We ran MACE-MPA-0 (machine-learned potential) on Pd substituting for Cr (6-fold site) in C14 TiCr2 (space group P63/mmc) (1 in 24) and found that its substitutional energy is -0.29 eV.

When a N-for-C substitution in Sc3C2 (space group P-3m1) (sublattice concentration 1/14) is calculated with r²SCAN, the substitutional energy is -3.05 eV.

When a Zr-for-Ti substitution in TiNbCo4Al2 (space group P-4m2) (sublattice concentration 1/4) is calculated with r²SCAN, the substitutional energy is 0.52 eV.

We ran SevenNet-0 (machine-learned potential) on a Sc-for-Ti substitution in TiV5Pd2 (space group P-4m2) (sublattice concentration 1/4) and found that its substitutional energy is 0.48 eV.

We ran r²SCAN on a Ge-for-As substitution (site 4 of 4) in InGa6As7 (space group I-4m2) (sublattice concentration 1/35) and found that its substitutional energy is 1.40 eV.

When an O-for-C substitution in YCoC (space group P4_2/mmc) (sublattice concentration 1/8) is calculated with HSE06 (remark: doubtful: it includes the strain energy of another functional's geometry), the substitutional energy is -4.21 eV.

We ran SevenNet-0+D3(BJ) (machine-learned potential) on Se substituting for O (site 1 of 2) in Ca2ZrPbO6 (space group R3) (1 in 24) and found that its substitutional energy is 4.11 eV.

We ran r²SCAN on a Mn-for-Fe substitution in magnesium ferrite (space group P2/m) (sublattice concentration 1/8) (remark: doubtful: it includes the strain energy of another functional's geometry) and found that its substitutional energy is -0.23 eV.

We ran OFR2 on a Hf-for-Y substitution in YSc2Al (space group P4/mmm) (sublattice concentration 1/8) (remark: doubtful: it includes the strain energy of another functional's geometry) and found that its substitutional energy is 0.08 eV.

We ran HSE06 on an Ir-for-Mo substitution in Mo2Ga2C (space group P6_3/mmc) (sublattice concentration 1/16) (remark: doubtful) and found that its substitutional energy is 1.06 eV.

We ran LDA on a Zn-for-Al substitution (site 1 of 2) in Sc9Al3O2 (space group P-3m1) (sublattice concentration 1/6) (remark: doubtful: it includes the strain energy of another functional's geometry) and found that its substitutional energy is 0.44 eV.

When a Pd-for-Ge substitution in BGO (space group I-43d) (sublattice concentration 1/6) is calculated with SevenNet-l3i5 (machine-learned potential), the substitutional energy is 5.84 eV.

When a Rb-for-Sr substitution (4-fold site) in strontium hafnium oxide (space group Cmcm) (sublattice concentration 1/8) is calculated with HSE06 (remark: doubtful: it includes the strain energy of another functional's geometry), the substitutional energy is 5.79 eV.

We ran r²SCAN on a C-for-O substitution (site 3 of 4) in SrLaTi2O6 (space group Pmn2_1) (sublattice concentration 1/24) and found that its substitutional energy is 5.78 eV.

When Au substituting for Al in B2 IrAl (space group Pm-3m) (1 in 16) is calculated with MACE-MPA-0 (machine-learned potential), the substitutional energy is 3.36 eV.

When a Ti-for-Nb substitution in Cs2AgNbSe4 (space group Fddd) (sublattice concentration 1/4) is calculated with r²SCAN+D3(BJ)-ATM (remark: doubtful: it includes the strain energy of another functional's geometry), the substitutional energy is 0.17 eV.

We ran SevenNet-0+D3(BJ) (machine-learned potential) on an Ir-for-Mg substitution in rock salt magnesium selenide (space group Fm-3m) (sublattice concentration 1/16) and found that its substitutional energy is 3.54 eV.

We ran HSE06 on Zr substituting for Ca in Ca2RuZn3 (space group R-3m) (1 in 8) and found that its substitutional energy is -0.01 eV.

When Si substituting for Ga (14-fold site) in Ru3PtGa4 (space group R-3m) (1 in 16) is calculated with GGA-PBEsol, the substitutional energy is -0.71 eV.

We ran SevenNet-l3i5 (machine-learned potential) on Pb substituting for As (site 4 of 6) in BaAs2 (space group Pc) (1 in 24) and found that its substitutional energy is 0.68 eV.

When a Zn-for-Sb substitution (5-fold site) in stibnite antimony(III) sulfide (space group Pnma) (sublattice concentration 1/16) is calculated with r²SCAN+rVV10, the substitutional energy is 0.39 eV.

When an Ag-for-Pd substitution (site 2 of 3) in Mg2Pd3Sn2 (space group R3m) (sublattice concentration 1/12) is calculated with optB86b-vdW (remark: doubtful: it includes the strain energy of another functional's geometry), the substitutional energy is 1.31 eV.

We ran MACE-MPA-0 (machine-learned potential) on Hf substituting for Ru in RuO2 (space group Pa-3) (1 in 8) and found that its substitutional energy is -6.43 eV.

When an In-for-Sn substitution in SnHg3S4 (space group I-42m) (sublattice concentration 1/4) is calculated with r²SCAN+SOC, the substitutional energy is -0.82 eV.